Simulation summary

Compound & Symmetry & Method & R2SCAN gap without the coupling [eV] \\
\hline
monoclinic Cs3RbK2H6 & C2/m, no. 12 & DFT (r2SCAN) & 2.84 \\
monoclinic Zn2Ge2As3P & C2, no. 5 & DFT (r2SCAN) & 0.91 \\
triclinic C10H13Cl2NO4 & P-1, no. 2 & DFT (r2SCAN) & 1.46 \\
monoclinic C15H7BBr4F2N2 & C2/c, no. 15 & DFT (r2SCAN) & 1.71 \\
Ba(PF6)F & P-1 & DFT (r2SCAN) & 7.39 \\
RbNaTeF6 & P312 & DFT (r2SCAN) & 4.41 \\
orthorhombic MgCd2Se3 & Imm2, no. 44 & DFT (r2SCAN) & 1.74 \\
tetragonal Ba3Si2 & P43212, no. 96 & DFT (r2SCAN) & 0.54 \\
tetragonal Sr4PbCl10 & I4/m, no. 87 & DFT (r2SCAN) & 5.11 \\
rhombohedral BaPo(BO3)2 & R-3, no. 148 & DFT (r2SCAN) & 3.94 \\
orthorhombic Sr2PdO4 & Pbam, no. 55 & DFT (r2SCAN) & 0.85 \\
triclinic C30H40Br2O2S2 & P-1, no. 2 & DFT (r2SCAN) & 3.16 \\